{"formula": "CH3CHC adsorbed on the ZrAl3(110) surface, D0₂₃ structure, Al-terminated", "xc": "rev-vdW-DF2", "net Bader charge on the adsorbate [e]": -1.68, "work function change on adsorption (one adsorbate per 1.47 nm²) [eV]": -0.13, "highest harmonic wavenumber of the adsorbate [cm-1]": 2984}
{"formula": "non-crystalline In-Ga oxide of metal composition In:Ga = 1:5", "case": "O atom (neighbours Ga at 1.83 Å (which has 4 O), Ga at 1.89 Å (4 O), In at 2.18 Å (4 O); 3.29 Å from the defect) at interstitial H (charge -1; as H on metal; nearest metals In at 1.8 Å, Ga at 2.5 Å, Ga at 2.7 Å, Ga at 2.9 Å and Ga at 3.0 Å)", "xc": "r²SCAN", "remark": "not checked against measurements; a learned potential made the glass; usually not the lowest form at this charge; without the cell's charged background, about 0.2 eV higher per unit of positive charge; with the core hole its sign may differ", "initial-state O 1s binding-energy shift (relative to its element's mean in the defect-free film) [eV]": -0.19, "initial-state O 1s binding-energy shift (relative to the same atom without the defect) [eV]": 1.11}
{"formula": "homogeneous gas-phase protolytic reaction between GeH2Cl2 and H2 producing GeH3Cl and HCl", "xc": "r2SCAN-D4//ωB97X-D3(BJ)", "remark": "the same calculation in ωB97M-V missed its lab check on activation energies", "activation enthalpy at 298 K (from separated reactants, singlet path) [kJ/mol]": 189.3}
{"formula": "a bilayer of MoSiGeN4 (N-Ge-N-Mo-N-Si-N from the bottom) on MoSi2N4 in AbBcBbA BaAcAaB stacking", "case": "sites lettered from the bottom, anions in capitals, strained to a common lattice", "xc": "rev-vdW-DF2", "remark": "not checked against measurements", "interlayer spacing between the facing atomic planes [Å]": 2.858, "electrostatic potential step (vacuum above minus below) [mV]": 636.5, "interlayer shear mode of rigid layers [cm-1]": 22.2, "interlayer breathing mode of rigid layers [cm-1]": 32.5}
{"formula": "monoclinic HfO2", "sg": "P2_1/c", "case": "Si_Hf-Ca_Hf complex, most favourable atomic arrangement for each defect charge", "xc": "HSE06", "remark": "not checked against measurements", "lowest principal value of the elastic dipole (positive if it expands the crystal) (charge -2, Fermi level at the valence band top) [eV]": -5.9, "middle principal value of the elastic dipole (positive if it expands the crystal) (charge -2, Fermi level at the valence band top) [eV]": 11.4, "highest principal value of the elastic dipole (positive if it expands the crystal) (charge -2, Fermi level at the valence band top) [eV]": 20.4}
{"formula": "ZrSi2", "sg": "Cmcm", "case": "Os diffusing by the vacancy mechanism, substitutional on the Zr site, bound to V_Zr, lattice parameters c < a < b", "xc": "PBEsol on r2SCAN geometries", "remark": "the same calculation in r2SCAN missed its lab check; an upper bound", "activation energy of diffusion at a fixed vacancy concentration [eV]": 3.53}
{"formula": "a-HfSiO4", "case": "reaction Hf-O + CH3OH → Hf-OCH3 + H-O of one molecule with one Hf-O bond, one typical bond, r = 2.02 Å, θ(Hf–O–Hf) = 113°/147° to it, nearest neighbors of attacked Hf: 6 O, of leaving O: 3 Hf", "xc": "r2SCAN+rVV10", "remark": "a learned potential made the glass; the attacked bond doesn't fully break", "calculated gap of the cell at Γ (at the transition state) [eV]": 4.87, "calculated gap of the cell at Γ (in the product) [eV]": 4.53}
{"formula": "amorphous In-Ga-Zn-O (In:Ga:Zn = 4:1:1)", "case": "In atom (neighbours O at 2.10, 2.13, 2.14 and 2.15 Å; H at 1.85 Å; nearest metal In at 3.15 Å; 1.85 Å from the defect) at an O vacancy with one H 2.5 Å away (charge -1; as H on metal; the missing O was bonded to 4 In; the metals nearest to the vacant site are In at 1.9 Å, In at 2.0 Å, In at 2.0 Å, In at 2.4 Å and In at 3.7 Å)", "xc": "LAK on r2SCAN geometries", "remark": "such values missed their lab check, which had only other elements; a learned potential made the glass; the structure isn't a minimum in HSE06; it may ionize in a larger cell; metals trap two of the electrons, and in HSE06 such forms are almost never as stable as charge +1; includes a lasting rearrangement of the glass; the sign means little, as η is near 1", "quadrupole coupling C_Q of ¹¹⁵In [MHz]": 235, "field-gradient asymmetry η": 0.93}
{"formula": "zinc-blende BAs", "case": "point defect Zn_i, defect charge of +2", "xc": "HSE06 (partly with r2SCAN force constants) + T-matrix", "remark": "not checked against measurements", "lowest resonant phonon-scattering frequency (sharp or broad, from the scattering phase shifts) [THz]": 4.1}
{"formula": "otherwise H-terminated Si(001)-2×1", "case": "band of the antisymmetric Ge-H stretch of GeH3 bonded to Si (2 modes per cell) at the reacting site after the step Ge2H6(g) → GeH3* + GeH3* (at the two atoms of one dimer (bare Si and bare Sn)), lateral cell size 2.4 nm²", "xc": "rev-vdW-DF2", "remark": "the product may have lower forms", "mean length of the stretching bonds [Å]": 1.543}
{"formula": "gas-phase dissociation Te(NH2)(NHtBu) → Te(NH2) + NHtBu", "xc": "CCSD(T)//ωB97X-D3(BJ)", "remark": "not checked against measurements", "bond dissociation energy at 0 K [eV]": 2.20}
{"formula": "interstitial O near the Al2O3/Al0.25Ga0.75N(0001) interface", "case": "0.5 Å into the Al0.25Ga0.75N from interface 1, the Ga face, (0001), of Al0.25Ga0.75N against Al2O3, bonded to 1 Al + 3 Ga at charge +2, bonded to 1 Al + 2 Ga at charge -2, Fermi level at the VBM of Al0.25Ga0.75N, against O2 molecules", "xc": "r²SCAN", "remark": "one site in one model; includes a wider rearrangement of the stack; its depth differs with its charge; not checked against measurements", "formation energy (charge -1) [eV]": 3.01}
{"formula": "a free-standing (101) film of 6 cation layers cut from tetragonal (P42/nmc) ZrO2", "case": "indexed on a 3.6 × 3.6 × 5.2 Å cell, bare, doped with 1 Nb for Zr and 1 N for O per 45 Å² cell, dopants in the outermost cation layer", "xc": "LDA on r2SCAN+rVV10 geometries", "remark": "the same calculation in r2SCAN+rVV10 missed its lab check", "segregation energy from the film's middle (negative if favorable) [eV per Nb]": -0.275}
{"formula": "Pb2ZrTiO6", "sg": "R3m", "case": "vanadium (V, which isn't a vacancy) on Ti's site", "xc": "r2SCAN with HSE06 band edges", "remark": "this method missed its lab check on levels", "zero phonon line (hole capture at charge 0) [eV]": 1.99, "relaxation energy (hole capture at charge 0) [eV]": 0.88, "mean phonon energy (hole capture at charge 0) [meV]": 68, "classical barrier to nonradiative capture (hole capture at charge 0) [eV]": 0.35, "emission width at 300 K (hole capture at charge 0) [eV]": 0.62}
{"formula": "amorphous HfO2 layer between (001)-oriented Ti3AlC electrodes", "case": "O atom (bonded to 3 Hf at 1.99 to 2.04 Å; 2.5 Å from the defect's centre; 4.7 Å into the amorphous HfO2 from the electrode's outer plane) at an O vacancy (3.8 Å into the amorphous HfO2 from the electrode's outer plane) in a stack", "xc": "LAK ΔSCF on r2SCAN geometries", "remark": "atoms' shifts narrowly missed their lab check; one small model of the interface; the stack's own moments are left out; the shift's zero is unsure by a few tenths of an eV", "core-level O 1s binding-energy shift (relative to the mean line 3 to 5.5 Å from the metal in the amorphous HfO2 without the defect) [eV]": -0.26}
{"formula": "lone tungsten adatom on a pseudomorphic Pt monolayer film on Ir(111)", "xc": "r2SCAN+rVV10", "remark": "this method missed its lab check on metal adatoms; the added element's arrangement is assumed", "adsorption energy from the free atom (negative if bound) [eV]": -4.702}
{"formula": "solid Os(C14H20Si2) (C14H20Si2 has SMILES C[Si](C)(c1ccc[cH-]1)[Si](C)(C)[c-]1cccc1)", "case": "P21/c phase, molecular solid, 4 formula units in each primitive cell", "xc": "r2SCAN-D4//rev-vdW-DF2", "remark": "the same calculation in rev-vdW-DF2 missed its lab check on differences between like compounds", "static sublimation energy (no vibrations) [kJ/mol]": 106.8, "sublimation enthalpy at 298 K (estimated as the static energy minus 2RT) [kJ/mol]": 101.8, "D4 dispersion part of the static sublimation energy [kJ/mol]": 71.9}
{"formula": "oxygen vacancy near the a-ZrO2/a-Al2O3 interface", "case": "0.6 Å into the amorphous ZrO2 from interface 1, total charge 0, reaction: the O vacancy + H2 → 2 H on its cations", "xc": "r2SCAN+rVV10", "remark": "one path at one site in one model; the H2 is bound to the site; an end point may not be fully relaxed; the start is hardly a minimum; not checked against measurements", "energy of the initial state relative to the neutral site alone and H2 in the gas [eV]": 0.36}
{"formula": "amorphous In-Ga oxide (In:Ga = 2:1)", "case": "O atom (neighbours Ga at 1.92 Å (which has 4 O), Ga at 1.93 Å (6 O), In at 2.23 Å (4 O), In at 2.62 Å (7 O); 2.34 Å from the defect) at an O vacancy (charge 0; the missing O was bonded to 2 In and 1 Ga; nearest metals In at 1.5 Å, In at 1.8 Å, Ga at 1.9 Å, Ga at 3.5 Å and In at 3.6 Å), 1 eV broadening, energy scale calibrated to ZnO's measured peak", "xc": "r2SCAN with half a core hole", "remark": "such values missed their lab check; a learned potential made the glass", "onset of the O K-edge absorption (where the cross-section reaches 0.25 Mb) [eV]": 531.62, "centroid of the O K-edge absorption (over 528 to 548 eV) [eV]": 538.85, "peak energy of the O K-edge absorption (1st of 3 peaks) [eV]": 534.2, "peak energy of the O K-edge absorption (2nd of 3 peaks) [eV]": 538.7, "peak energy of the O K-edge absorption (3rd of 3 peaks) [eV]": 544.3}
{"formula": "a free-standing (001) film of 6 cation layers cut from antipolar orthorhombic (Pbca) HfO2", "case": "indexed on a 10.0 × 5.2 × 5.0 Å cell, bare, doped with 1 Al for Hf and 1 interstitial H per 52 Å² cell, dopants in the middle layers", "xc": "r2SCAN+rVV10", "remark": "not checked against measurements; the k-mesh can miss a band edge", "ionisation energy (face with the higher vacuum level) [eV]": 7.09, "ionisation energy (face with the lower vacuum level) [eV]": 6.21, "electron affinity (face with the higher vacuum level) [eV]": 3.09, "electron affinity (face with the lower vacuum level) [eV]": 2.21, "calculated band gap (counting any surface states) [eV]": 3.99}
{"formula": "amorphous In-Ga-Zn oxide (In:Ga:Zn = 3:1:1)", "case": "In atom (bonded to 6 O; 3.98 Å from the defect) at an O vacancy (charge 0; the missing O was bonded to 1 In and 2 Ga; nearest metals In at 1.4 Å, Ga at 1.8 Å, Ga at 2.3 Å, In at 3.5 Å and In at 3.5 Å)", "xc": "HSE06 on r2SCAN geometries", "remark": "such values missed their lab check, which had only other elements; a learned potential made the glass; it may ionize in a larger cell", "quadrupole coupling C_Q of ¹¹⁵In [MHz]": -176}
{"formula": "rhombohedral AlLaO3", "sg": "R-3c", "case": "point defect Y_La", "xc": "r²SCAN", "distance from the Y atom to its nearest neighbour, O (charge 0) [Å]": 2.38, "displacement of the Y atom from the lattice site (charge 0) [Å]": 0.05}
{"formula": "quartz-type GeO2", "case": "point defect Mg_Ge, charge +1, spin 3/2, about C2 symmetry, nucleus: O with 1 Ge at 1.82 Å and 1 Mg at 1.97 Å, with the most spin, mean of 2 alike", "xc": "r2SCAN on HSE06 geometries", "remark": "a lower, rearranged state exists; the ground state is unsure; in a test radical the isotropic part was over 25% off the all-electron value", "isotropic ¹⁷O hyperfine coupling a [MHz]": -31.1, "axial ¹⁷O hyperfine coupling b (A∥ = a + 2b) [MHz]": -41.8}
{"formula": "amorphous In-Zn oxide (In:Zn = 1:2)", "case": "Zn atom (bonded to 5 O; to 4 O without the defect; 3.96 Å from the defect) at an O vacancy (charge 0; the missing O was bonded to 1 In and 3 Zn; nearest metals Zn at 1.5 Å, Zn at 1.7 Å, Zn at 1.8 Å, In at 2.8 Å and In at 2.9 Å)", "xc": "HSE06 on r2SCAN geometries", "remark": "such values missed their lab check; a learned potential made the glass", "quadrupole coupling C_Q of ⁶⁷Zn [MHz]": -21.8}